{"compound": "Ti2Co4CuRh", "space_group": "P4/mmm", "system": "2 + 2 superlattice", "method": "LDA", "calculated band gap [eV]": 0.0}
{"compound": "In4HgSeTeS", "space_group": "P2/m", "system": "1 + 1 superlattice", "method": "HSE06", "calculated band gap [eV]": 0.0}
{"compound": "AlRe4W", "space_group": "No. 216", "method": "HSE06", "calculated band gap [eV]": 0.0}
{"compound": "Lu3AlO", "space_group": "Pm-3m", "method": "r2SCAN", "calculated band gap [eV]": 0.0}